First-principles data

r2SCAN (Freysoldt) run on three-coordinated vacancy in the HfO2 layer of a HfO2 (5 nm)/SiO2 (3.3 nm) stack finished: binding energy = 0.000 eV, memory window = 4.41 V, log10 of the retention time in s = 7.58, log10 of the erase time in s = -0.332